RPBE on rescaled r2SCAN geometries gives a freestanding (010) thin film (t = 0.62 nm) of titanium disilicide in Fddd (j ∥ [100], 300 K, a < b < c setting, 9 layers of atoms, top and bottom cleaved 0.72 Å beyond the next Ti layer to expose Si, top covered with an ordered array of 4.9 H adatoms per nm²) (remark: not checked against measurements) a Sharvin conductance per width G_Sh/W at a Fermi-level offset of -0.2 eV of 2.88 G₀/nm, a Sharvin conductance per width G_Sh/W at a Fermi-level offset of -0.1 eV of 2.45 G₀/nm, a Sharvin conductance per width G_Sh/W at a Fermi-level offset of +0.1 eV of 2.98 G₀/nm and a Sharvin conductance per width G_Sh/W at a Fermi-level offset of +0.2 eV of 4.73 G₀/nm.

rev-vdW-DF2 gives SiHBr3* → SiBr3* + H* on Si-terminated HfSi(210) (b < c < a) (remark: this method missed its lab check; it probably has a faster way to split) an intrinsic activation energy of the surface step, from the adsorbed reactant of 0.00 eV and an apparent activation barrier, referenced to the gas-phase reactant of -2.06 eV.

ωB97M-V//ωB97X-D3(BJ) predicts that the dissociation of gaseous Cr(CO)5(PF3) into Cr(CO)5 and PF3 (remark: not checked against measurements) has a BDE at 0 K of 1.65 eV.

HSE06 ΔSCF on r2SCAN+rVV10 geometries predicts that a surface Al atom (bonded to 3 N, and to Si of the adsorbate; 0.1 Å above the adsorbate-free surface's top heavy atom) beside the adsorbed product of the step Si2Cl6 → SiCl3* + SiCl3* (SiCl3 = trichlorosilyl) on pristine AlN(10-10) (adsorbed at a surface density of 1.08 × 10¹⁴ per cm²) (remark: its lab check passed, but had no case like this; its calibration, in a metal, may not carry over; the product may have lower forms) has a BE(Al 2p3/2) relative to E_vac of the surface prior to adsorption (single-line experimental calibration) of 78.74 eV.

DD-PBE0 predicts that H_O (one H on an O site) in amorphous In-W-Zn oxide with In:W:Zn = 3:1:2 (avg. over sites) (remark: a learned potential made the glass; not checked against measurements; single trapped electrons weren't searched, and may be lower in hybrids; at some sites another trap is over 1 eV lower) has a transition level ε(1+/1-) measured down from the CBM of 0.19 eV and an E_C − ε(+1/-1) after any downhill hop in each charge state of -0.01 eV.

PBE0-D3(BJ) on r2SCAN+rVV10 geometries gives one Ar atom in amorphous-phase Zr2Al2O7 (at one cell's bottleneck, in a ring of 2 Al, 3 Zr and 5 O atoms, centred 1.29 Å from the nearest atom of the undisturbed glass, closest contact Ar to O 2.43 Å) (remark: not checked against measurements; a learned potential made the glass; bonds of the glass change; a lower path may be missing) an activation energy of permeability (peak of the lowest-barrier path across the glass, gas-phase reference) of 5.58 eV and an activation energy for diffusion, from the most stable site to the top of the easiest path through the glass of 2.91 eV.

LAK with a full core hole on r2SCAN geometries gives an O atom (neighbours In at 2.08 Å (which has 5 O), In at 2.08 Å (6 O), Zn at 2.15 Å (5 O), In at 2.50 Å (5 O); 3.76 Å from the defect) at an O vacancy (charge 0; the missing O was bonded to 3 In and 1 Ga; nearest metals In at 1.7 Å, In at 2.3 Å, Ga at 2.5 Å, Ga at 2.8 Å and In at 2.8 Å) in amorphous 2:3:1 indium-gallium-zinc oxide (remark: such values missed their lab check; a learned potential made the glass) a shift in the O K-edge absorption threshold with respect to the same atom without the defect of -1.20 eV and an E_centroid(with defect) − E_centroid(without defect) for the same atom's O K-edge absorption of -0.33 eV.

LAK on r2SCAN geometries predicts that an O atom (bonded to 3 In and 1 Zn; 3.48 Å from the defect) at an O vacancy holding one H (charge +1; as H on metal; the missing O was bonded to 3 In; nearest metals In at 2.0 Å, In at 2.3 Å, In at 3.4 Å, In at 3.6 Å and In at 3.8 Å) in amorphous oxide of In and Zn in the atomic ratio 2:1 (remark: such values missed their lab check; a learned potential made the glass) has a ¹⁷O quadrupolar coupling constant C_Q of 2.04 MHz.

LAK on r2SCAN geometries predicts that an O atom (bonded to 2 In and 1 Zn at 1.99 to 2.09 Å) in amorphous 5:1:6 indium-gallium-zinc oxide (melt-quench model no. 6, without defects) (remark: such values missed their lab check; a learned potential made the glass) has a ¹⁷O quadrupolar coupling constant C_Q of 3.77 MHz.

r2SCAN+rVV10 gives an adatom of Pd on free-standing monolayer 1T-ZrSe2 (remark: the carrier is lower when delocalised; one charge is never the lowest in HSE06 (negative U); such values missed their lab check) a transition level ε(2+/1+) measured from the VBM of -0.57 eV, a transition level ε(2+/1+) measured down from the CBM of 1.42 eV and an ε(+2/+1) vs. vacuum of -6.56 eV.

optB86b-vdW on r2SCAN geometries predicts that iridium impurity atoms dissolved in tantalum hemicarbide in P-3m1 (chemical potentials bounded by the elemental phases or spontaneous vacancy formation, competing compounds not considered) (remark: the same calculation in r2SCAN missed its lab check; this route is in doubt) has an activation energy for Ta-vacancy-mediated diffusion at equilibrium under Ta-rich conditions, referenced to the most stable site of 7.42 eV and an equilibrium activation energy for diffusion by the Ta vacancy mechanism, relative to its most stable site (C-rich limit) of 6.42 eV.

r2SCAN+rVV10 predicts that the reaction O-Sn(iPr)(NMe2)2* + H2O → O-Sn(iPr)(NMe2)(OH)* + HNMe2 (co-reactant's ligand exchange; following O-H* + Sn(iPr)(NMe2)3 → O-Sn(iPr)(NMe2)2* + HNMe2; the grafted Sn is bonded to one O of the surface) on hydroxylated bixbyite In2O3(111) with 3.4×10¹⁴ cm⁻² bridging OH groups (slab model with a 1.78 nm² lateral cell) has a zero-point energy correction to the adsorption energy before reaction of 0.12 eV and a ZPE contribution to the overall reaction energy, with reactants and products both at infinite separation of 0.13 eV.

r2SCAN predicts that ruthenium monosilicide in Pm-3m (under (110)[1-11] shear, all other stress components relaxed) (remark: this method missed its lab check; in r2SCAN an instability sets in before the peak) has an ideal shear strength (ISS) taken as the first peak in true stress of 19.0 GPa and a theoretical strength as a fraction of the shear modulus (τ_th/μ) of 0.148.

PBEsol on rescaled r2SCAN geometries gives boron trapped by the nickel vacancy in dinickel silicide in Pnma (vacancy-trapped B, energetically preferred among inequivalent Ni sites, 8 Ni nearest neighbours, plus one Si atom transferred from its own site to an Ni site, vacancy creation counted, B source B2H6 with H2 evolved, extracted Ni to the pure element) (remark: not checked against measurements) an E_sol (no ZPE) of 2.58 eV and an energy of solution corrected for zero-point vibrations using r2SCAN frequencies of 2.22 eV.

r2SCAN ΔSCF gives substitutional N next to substitutional Ge in diamond (carbon) (charge +1, atom: Ge with 3 C at 1.76 Å and 1 N at 1.79 Å, part of the defect) (remark: such values missed their lab check; one k-point can split like atoms by about 0.3 eV) a ΔE_B(Ge 2p) relative to Ge_C (q = 0) of 1.75 eV, an initial-state contribution to the Ge 2p core-level shift relative to substitutional Ge on the C site in charge state 0 of 1.63 eV and a final-state component of the Ge 2p CLS (vs. Ge_C with q = 0) of 0.12 eV.

r2SCAN-D4/SMD//B3LYP-D4 with no outer waters gives the aqueous conversion of [Zr(C5H7O2)2(H2O)4]²⁺ (square antiprismatic, singlet, ligand bound by 4 carbonyl O) to [Zr(C5H7O2)2(H2O)3]²⁺ (capped trigonal prismatic, singlet, ligand bound by 4 carbonyl O) (balanced by liquid water; ligand, in any protonation state: acetylacetonate) (remark: not checked against measurements) a standard ΔG at 25 °C of 11.0 kJ mol⁻¹.

RPBE on rescaled rev-vdW-DF2 geometries predicts that Ni in place of one Ru atom 2.3 Å below the Ru(10-11) surface (remark: the same calculation in rev-vdW-DF2 missed its lab check on pure metals) has a ΔE_subst with ferromagnetic Ni(s) as source and Ru(s) as sink of 0.52 eV and an E_seg (vs. equivalent site 4.4 Å deep, negative when this site is preferred) of 0.17 eV.

r2SCAN+rVV10 predicts that a substrate-free Hf0.5Zr0.5O2 film with a thickness of 3 cation layers, cut parallel to the (111) plane of the polar Pca21 crystal (c-axis polarization, plane-by-plane Hf/Zr alternation, top and bottom each with 4 × (2 F in place of one O) per 45 Å² cell) (remark: not checked against measurements; it may have no barrier to the lower form; only metastable) has a mean F–cation bond distance, F with 2 cation neighbors, film interior of 2.14 Å and an average net Bader charge of fluorine atoms bonded to 2 cations within the film of -0.79 e.

r2SCAN+rVV10 predicts that polar orthorhombic ZrO2 (space group Pca2_1) with 3.12% of the cations replaced by Ba and 6.25% by Ta (zero external stress, single Zr29Ta2BaO64 SQS cell, concerted ferroelectric switching via tetragonal geometry) (remark: not checked against measurements) has a ΔE_sw (switching barrier) of 44.3 meV per formula unit, a reaction energy of polarization switching, E_final − E_initial, without dopant rearrangement of -6.3 meV per formula unit and a half the switched polarization along c of 53.7 μC cm⁻².

DD-r2SCAN predicts that a H interstitial defect next to Si replacing Sb in gallium antimonide (lowest formation energy configuration for each q) (remark: not checked against measurements) has a P_min (q = 0), lowest principal value of the elastic dipole tensor P_ij (P > 0 for expansion) of -1.8 eV, a middle principal value of the elastic dipole tensor P_ij at q = 0 (positive = expands the crystal) of -1.8 eV and a highest principal component of the elastic dipole tensor, P_max (charge state 0, positive for expansion of the host) of 0.9 eV.

r2SCAN-D4/SMD//B3LYP-D4 with 12 explicit outer waters gives the aqueous equilibrium [Zn(C5H7O2)(H2O)4]⁺ + C5H7O2⁻ ⇌ [Zn(C5H7O2)2(H2O)2] + 2 H2O (ligand, in any protonation state: acetylacetonate) (remark: the same calculation in ωB97M-V/SMD missed its lab check; the method's mean absolute error on like measurements is 2.9 log units) a log10 of the association constant at 25 °C of 6.1.

LDA gives a bilayer of GaSe-type Ga2SeTe (Te-Ga-Ga-Se from the bottom) on ZrSe2 in AbC CbbC stacking (site letters run upward, cations lowercase and anions uppercase, layers constrained to equal in-plane lattice constants) (remark: not checked against measurements; rough, as the gap is nearly or fully closed) an energy relative to AbC AccA stacking of 88.32 meV per unit cell, an interlayer distance between facing atomic planes of 3.722 Å and a ΔV (top vacuum − bottom vacuum) of 197.8 mV.

rev-vdW-DF2 gives the reaction CH2CHCH2* + O* → CH2CHCH* + OH* on Pt(111) a length of the breaking C-H bond in the transition state of 1.36 Å, a d_TS(H-O), forming bond of 1.26 Å, a modulus of the imaginary harmonic frequency of the transition structure on a rigid slab of 1390 1/cm, a transition-state net Bader charge of the adsorbate of -0.48 e and a change in forward activation energy on including zero-point energy of -0.16 eV.

r2SCAN on HSE06 geometries gives Ge on Si's site next to vanadium (V, which isn't a vacancy) on Si's site in 4H-SiC in P63mc (4H polytype, charge 0, spin 1/2, on the hexagonal site of Si and the quasi-cubic site of Si, about Cs symmetry, nucleus: C with 2 Si at 1.86 Å, 1 Ge at 1.96 Å and 1 V at 1.98 Å, 1.98 Å from the atom with the most spin) (remark: in a test radical the isotropic part was over 25% off the all-electron value) an A_iso(¹³C) of -18.0 MHz and a b(¹³C) (where A∥ = a + 2b) of -1.26 MHz.